Computed values

When Y,V-codoped polar orthorhombic HfO2 (Pca2₁) with 3.12% Y and 3.12% V on the cation sites (stress-free, one quasi-random Hf30YVO64 cell, single domain, axis 1 the long one and 3 along the polarization as counted from fluorite) is calculated with DFT (LDA) (remark: not checked against measurements), the piezoelectric constant d33 is -4.6 pm/V, the piezoelectric constant d31 is -9.8 pm/V, the piezoelectric constant d32 is -3.4 pm/V, the piezoelectric constant d15 is -8.3 pm/V, the piezoelectric constant d24 is 3.8 pm/V and the piezoelectric constant d33,f of a clamped film (along c) is -7.28 pm/V.
We ran r2SCAN+rVV10 on rescaled r2SCAN geometries on Cl trapped at a vacancy of Nb in NbC (space group Fm-3m) (Cl next to 5 Nb and 9 C, host C displaced off the lattice sites, including the vacancy's formation, Cl taken from HCl with release of H2, removed Nb referred to the pure element) (remark: not checked against measurements; the defect's cell may have distorted, which slightly raises its energy) and found that its solution energy (without zero-point energy) is 7.01 eV and its solution energy (with zero-point energy from r2SCAN) is 7.02 eV.
We ran RPBE on a single manganese adatom on a bare NiAl(110) surface (remark: the same calculation in r2SCAN+rVV10 missed its lab check on barriers) and found that its hopping diffusion barrier in the easiest direction is 0.379 eV and its hopping diffusion barrier in the second easiest direction is 0.462 eV.
We ran DD-PBE0 on HSE06 geometries on an oxygen self-interstitial adjacent to hafnium substituting for aluminum in alpha-Al2O3 (space group No. 167) (charge +2, spin 1/2, about C1 symmetry, nucleus: O with 1 O at 1.35 Å and 3 Al at 1.90 to 2.14 Å, 1.35 Å from the atom with the most spin) and found that its isotropic ¹⁷O hyperfine coupling a is -16.6 MHz, its axial ¹⁷O hyperfine coupling b (A∥ = a + 2b) is -29.7 MHz, its quadrupole coupling eQVzz/h of ¹⁷O is -16.7 MHz and its net spin on the atom (in its Voronoi cell) is 0.135 electrons.